Calculated properties

| Formula | Symmetry | Case | Functional | Remark | Result |
|---|---|---|---|---|---|
| Cs₂ThCl₆ | P3̄m1 | Clᵢ⁰ defect, 27-atom cell | DFT (PBEsol) | - | M_tot per cell 1 μ_B; maximum local spin moment 0.322 μ_B |
| ScNi₂AsO₆ | R3 | Ti_Sc defect, 1 in 4 | PBEsol+U | - | M_tot per cell 1 μ_B; maximum local spin moment 1.714 μ_B |
| chalcopyrite magnesium silicon arsenide | - | Pt_Si defect, 1 in 16 | vdW-DF2 | - | M_tot per cell 1.998 μ_B; maximum local spin moment 0.500 μ_B |
| Cs₂NpBr₆ | Fm3̄m | K_Cs defect, 1 in 8 | HLE17 | doubtful: the cells may be in different spin or electronic states, so their differences needn't come from the stated change | M_tot per cell 12 μ_B; maximum local spin moment 3.443 μ_B |
| Co₄Ni₂Cu | P3m1 | Ru_Co defect (site 6 of 8), 12.5% Ru | DFT (PBEsol) | doubtful: the k-mesh, or the interpolation on it, may be too coarse | M_tot per cell 13.26 μ_B |
| La₂MnNiO₆ | P2₁/c | Oᵢ⁰ defect, 40-atom cell | DFT (PBEsol) | - | M_tot per cell 20 μ_B; maximum local spin moment 2.646 μ_B |
| K₄CdBr₆ | R3̄c | Cuᵢ⁰ defect, 44-atom cell | DFT (PBEsol) | doubtful: the moment doesn't fit the electron count, so bands are partly filled on this k-mesh | M_tot per cell 0.750 μ_B; maximum local spin moment 0.275 μ_B |
| 6H hexagonal perovskite Ba₃SrTa₂O₉ | - | Va_Ta⁰ defect, 30-atom cell | PBEsol+SOC | doubtful: the cell, or its vacuum, may be too small for this result | M_tot per cell 1.002 μ_B; maximum local spin moment 0.306 μ_B |
| InAl2NP2 | Imm2 | Sn substituting for In, 1 in 5 | DFT (PBEsol) | doubtful | M_tot per cell 0.407 μ_B; maximum local spin moment 0.044 μ_B |
| VCoSi | R3̄m | Hᵢ⁰ defect, 24-atom cell | r2SCAN meta-GGA | - | M_tot per cell 1 μ_B; maximum local spin moment 0.811 μ_B |
| K₂P₃ | Fddd | Va_K⁰ defect (8-fold site), 40-atom cell | r2SCAN meta-GGA | - | M_tot per cell 1 μ_B; maximum local spin moment 0.066 μ_B |
| beta-gallium oxide | C2/m | Ni_Ga defect (4-fold site), 1 in 12 | r2SCAN meta-GGA | - | M_tot per cell 3 μ_B; maximum local spin moment 1.938 μ_B |